- BaMn<sub>2</sub>O<sub>4</sub> (space group P2<sub>1</sub>/m, no. 11): Boltzmann equation in r2SCAN (remark: without scattering by spins) ratio of maximum to minimum directional lattice thermal conductivity at 300 K from the Boltzmann transport equation with the r2SCAN functional 3.24, minimum over directions of the r2SCAN lattice thermal conductivity (LTC) at 300 K 2.76 W/(m·K), BTE-calculated mean phonon thermal conductivity κ<sub>ph</sub> at 300 K using the r²SCAN functional 4.94 W/(m·K)